Computed values

C6H3Cl2OTl (P21/c, #14), O-site vacancy (VO)
functional: r²SCAN+rVV10 with HSE06 band edges
unpaired electron number in the q = +1 state: 1
unpaired electron number in the q = 0 state: 0.00
unpaired electron number in the q = -1 state: 1

tetragonal zirconium oxide sulfide(001) surface (P4/nmm, #129), outermost layer S, subsurface Zr, from the bulk band edges
functional: r²SCAN
ionisation energy: 6.8 eV

quartz (silicon(IV) oxide) (P3221, #154), Hf–vacancy complex (HfSi–VO)
functional: HSE
remark: at or just beyond a band edge in HSE06
ε(−/2−) − E_v: 7.92 eV
E_c − ε(−/2−): -0.13 eV

Ni2Ga3 (P-3m1), (01-11) surface, ending in Ga over Ni
functional: r²SCAN
outward relaxation of surface Ga atoms relative to the slab center: -0.26 angstrom

Sr2Ca2P2O (I4/mmm)
functional: r²SCAN
convex hull distance ΔE_hull: 0.0 meV atom⁻¹
cohesive energy (E_coh): 4.41 eV/atom
theoretical density: 3.37 g/cm^3

Ba2CaTe3(10-10) surface (P-3m1, #164), outermost layer Te (out of BaTe), subsurface Ba (out of BaTe) and CaTe, from the bulk band edges
functional: HSE
electron affinity: 3.9 eV

chromic anhydride (Ama2, #40), F on the O site (FO), crystallographic site 4b, atomic coordinates (0.25, 0.28, 0.13)
functional: r²SCAN+rVV10 with HSE06 band edges
ε(+/0) − E_v: 1.69 eV
E_c − ε(+/0): 1.72 eV

scheelite-type calcium molybdenum oxide (I41/a, #88), N on the O site (NO)
functional: HSE
remark: further charges may be stable
emission bandwidth at 300 K for electron capture by a center of charge 0: 0.75 eV

PbFCl-type lanthanum oxide chloride, neutral O-site vacancy (VO), oxygen-rich environment
functional: r²SCAN
formation energy of the unrelaxed defect: 6.87 eV
change in total magnetic moment: 0.0 μB

GdTi0.25Al0.75O3 (Pnma, #62), disordered solid solution
functional: r²SCAN+U
mean absolute spin magnetic moment within Gd atomic spheres: 6.85 μB
mean absolute spin magnetic moment within Ti atomic spheres: 0.64 μB

SrBr2·H2O(100) surface (Pnma, #62), outermost layer Br, subsurface BrH
functional: r²SCAN
tensile surface stress τ averaged over in-plane directions: 0.6 N/m

NdCuS2 (P21/c, #14), Mg on the Cu site (MgCu), at the allowed chemical potentials that minimize its formation energy
functional: r²SCAN with HSE06 band edges
formation energy E_f of the defect with charge +1 for a Fermi level at the top of the valence band: 0.01 eV
formation energy E_f of the defect with charge 0 for a Fermi level at the top of the valence band: 2.06 eV

yttrium triiodide(10-11) surface (R-3, #148), outermost layer I, subsurface I and Y, from the bulk band edges
functional: HSE
electron affinity: 3.8 eV

Na4CdU3N8 (R-3m, #166), Cd-site vacancy (VCd)
functional: HSE
remark: further charges may be stable
ε(+/2−) − E_v: 0.82 eV
E_c − ε(+/2−): 1.45 eV

24R-carborundum, Si self-interstitial (Si_i)
functional: r²SCAN with HSE06 band edges
remark: further charges may be stable
zero-phonon energy for electron capture at a centre of charge +4: 1.31 eV
structural relaxation energy after a defect of charge +4 captures an electron: 0.11 eV
emission peak energy for radiative electron capture in charge state +4: 1.20 eV
emission bandwidth at 300 K for electron capture by a center of charge +4: 0.18 eV

Na2CuH3 (Cmce, #64), Sr on the Na site (SrNa), 8f site at (0, 0.05, 0.15), in equilibrium with the host's decomposition products
functional: r²SCAN with HSE06 band edges
remark: further charges may be stable
formation energy ΔE_f with the Fermi level at the center of the bandgap: 0.95 eV

TaNbON (Ta content 75%) (P21/c, #14), disordered solid solution
functional: r²SCAN
mean first-shell distance R for Ta–O pairs: 2.07 angstrom
mean first-shell distance R for Ta–N pairs: 2.10 angstrom
mean first-shell distance R for Nb–O pairs: 2.09 angstrom
mean first-shell distance R for Nb–N pairs: 2.10 angstrom

Cu2WO4 (P-1, #2), Cu self-interstitial (Cu_i), at the allowed chemical potentials that minimize its formation energy
functional: r²SCAN with HSE06 band edges
formation energy E_f of the defect with charge +1 for a Fermi level at the top of the valence band: 0.03 eV
formation energy E_f of the defect with charge 0 for a Fermi level at the top of the valence band: 1.62 eV
formation energy E_f of the defect with charge -1 for a Fermi level at the top of the valence band: 4.50 eV

Bi2GaO5 (C2/c), (001) surface, ending in Ga over O
functional: r²SCAN
tensile surface stress τ averaged over in-plane directions: -0.4 N/m

CoPt2(001) surface (I4/mmm, #139), outermost layer Pt, subsurface Co
functional: r²SCAN
outward relaxation of surface Pt atoms relative to the slab center: -0.03 angstrom

PN2H (P212121), (010) surface, ending in N over H
functional: r²SCAN
E_SS − E_V (filled surface states): 0.95 eV
E_CBM − E_SS (lowest unoccupied surface state): 1.12 eV
tensile surface stress τ averaged over in-plane directions: -0.7 N/m

BaGaN(001) surface (C2/m, #12), outermost layer N, subsurface N and, on the other side, outermost layer Ba, subsurface 2 Ga
functional: r²SCAN
mean specific surface energy: 0.87 J/m^2
average of the principal surface stresses (mean of both faces, tension positive): -0.7 N/m

SnGe7Te8 (R3m, #160), electron self-trapping
functional: r²SCAN+rVV10
remark: no self-trapped carrier was found
self-trapping energy E_ST: 0.00 eV

germanium, Cr on a lattice site (CrGe)
functional: r²SCAN with HSE06 band edges
remark: further charges may be stable
zero-phonon energy for electron capture at a centre of charge 0: 0.46 eV
structural relaxation energy after a defect of charge 0 captures an electron: 0.16 eV
⟨ħω⟩ (e⁻ capture, initial q = 0): 21 meV
lower-bound Huang-Rhys factor for capture of an electron by the defect with charge 0: 7.7
classical CC-diagram barrier to nonradiative electron trapping by a defect of charge 0: 0.13 eV
emission peak energy for radiative electron capture in charge state 0: 0.29 eV

gudmundite (FeSbS), Fe-site vacancy (VFe), at the allowed chemical potentials that minimize its formation energy
functional: r²SCAN with HSE06 band edges
remark: further charges may be stable
formation energy E_f of the defect with charge +2 for a Fermi level at the top of the valence band: 1.39 eV
formation energy E_f of the defect with charge +1 for a Fermi level at the top of the valence band: 0.98 eV
formation energy E_f of the defect with charge 0 for a Fermi level at the top of the valence band: 1.71 eV
formation energy E_f of the defect with charge -1 for a Fermi level at the top of the valence band: 2.51 eV
formation energy E_f of the defect with charge -2 for a Fermi level at the top of the valence band: 3.64 eV

Ag2PO4(010) surface (Fddd, #70), outermost layer 2 O, subsurface Ag
functional: r²SCAN
vacuum work function: 6.8 eV

LiScO2 (I41/amd), Li on Sc's site
functional: r²SCAN with HSE06 band edges
remark: further charges may be stable
zero-phonon energy for electron capture at a centre of charge -1: 4.43 eV
structural relaxation energy after a defect of charge -1 captures an electron: 1.36 eV
⟨ħω⟩ (e⁻ capture, initial q = -1): 62 meV
lower-bound Huang-Rhys factor for capture of an electron by the defect with charge -1: 21.9
classical CC-diagram barrier to nonradiative electron trapping by a defect of charge -1: 1.74 eV
emission peak energy for radiative electron capture in charge state -1: 3.07 eV

Zr6MnSe2(0001) surface (P-62m, #189), outermost layer Zr3Mn, subsurface Zr3Se2
functional: r²SCAN
vacuum work function: 3.7 eV

Cu2Ti3O8 (C2/m), (111) surface, ending in O over CuTiO2, from the bulk band edges
functional: r²SCAN
ionisation energy: 6.8 eV

TiGeSi (C2/c, #15), neutral Ge-site vacancy (VGe), germanium-rich environment
functional: r²SCAN
formation energy of the unrelaxed defect: 2.06 eV
change in total magnetic moment: 0.0 μB

LiCuO (I4/mmm, #139), N on the O site (NO), at the allowed chemical potentials that minimize its formation energy
functional: r²SCAN with HSE06 band edges
formation energy ΔE_f with the Fermi level at the center of the bandgap: 3.10 eV

InAl3As4 (P-43m, #215), Al-site vacancy (VAl)
functional: r²SCAN with HSE06 band edges
zero-phonon energy for electron capture at a centre of charge -1: 1.20 eV
structural relaxation energy after a defect of charge -1 captures an electron: 0.18 eV
⟨ħω⟩ (e⁻ capture, initial q = -1): 26 meV
lower-bound Huang-Rhys factor for capture of an electron by the defect with charge -1: 6.9
classical CC-diagram barrier to nonradiative electron trapping by a defect of charge -1: 1.44 eV
emission peak energy for radiative electron capture in charge state -1: 1.02 eV